Computed values

bare Si(100) p(2×2) surface with tilted dimers, C atom (bonded to 2 H, O and C; C-O 1.50 Å, C-C 1.50 Å) of intact adsorbed Si(OEt)4, coverage 0.85 per nm² by r2SCAN ΔSCF on r2SCAN+rVV10 geometries (remark: not checked against measurements; at best metastable, as a reacted form is lower; less sure, as electrons probably drifted into a level that the hole pulls down) -> core-level C 1s binding-energy shift (relative to C bonded to 2 H, O and C in gaseous Si(OEt)4) 0.01 eV, final-state (screening) part of the C 1s shift (relative to C bonded to 2 H, O and C in gaseous Si(OEt)4) -1.98 eV
bare RuAl (110) substrate, C atom (in C8H12Pt; bonded to 3 H and C) of reacted Pt(MeCp)Me3 (split into C8H12Pt (on Al and Ru), CH3 (on Al and Ru) and H (on Ru)), coverage 1.00 per nm² by RPBE ΔSCF on r2SCAN+rVV10 geometries (remark: not checked against measurements; other products may be lower) -> core-level C 1s binding-energy shift (relative to C bonded to 3 H and C in gaseous Pt(MeCp)Me3, after adding the adsorbate-free surface's work function) -1.63 eV
α-cristobalite SiO2(101) with 4.9 single silanols per nm², C atom (in C12H33N4Ti; bonded to 2 H, N and C; C-N 1.49 Å, C-C 1.52 Å) of reacted Ti(NEtMe)4 (turned into C12H33N4Ti (with H from the slab, on O)), coverage 0.61 per nm² by HSE06 ΔSCF on r2SCAN+rVV10 geometries (remark: not checked against measurements; other products may be lower) -> core-level C 1s binding-energy shift (relative to C bonded to 2 H, N and C in gaseous Ti(NEtMe)4) 0.59 eV
Ru(0001)-(2×2) with 0.25 ML of O in hcp sites, C atom (in C7H9Ru; bonded to H, 2 C and Ru; one of 4 alike) of the adsorbed product of the step Ru(EtCp)2 → Ru(EtCp)* + EtCp*, coverage 0.99 per nm² by RPBE ΔSCF on r2SCAN+rVV10 geometries (remark: not checked against measurements; the product may have lower forms) -> C 1s binding energy shift relative to C bonded to H, 2 C and Ru in gas-phase Ru(EtCp)2 (1.43, 1.43 and 2.18 Å from its heavy neighbors), with the adsorbate-free surface's work function added 0.12 eV